rhombohedral W-Ru compound W4Ru3 (R3m) / GGA-PBEsol (remark: without LO-TO splitting) / maximum zone-center phonon frequency (no LO-TO splitting): 215 1/cm